DFT results

| formula | symmetry | system | functional | remark | result |
|---|---|---|---|---|---|
| PrPd3Be2 | C2/m | - | r²SCAN | - | atomic volume 15.9 Å³/atom |
| alpha-CrO4Sr2 | I4/mmm, No. 139 | element: O | r2SCAN+U | - | O vacancy formation energy E_vac at the surface 2.58 eV |
| Ni2PdTa | P21/m, No. 11 | - | r²SCAN | - | atomic volume 13.2 Å³/atom |
| Ti5Re3Ru | I4mm | (001) surface | r²SCAN | on the second side of (001), next to Ti | r2SCAN activation energy for CH4 dissociation from the gas phase 0.58 eV; E_TS for CH4 dissociation in r2SCAN 0.58 eV |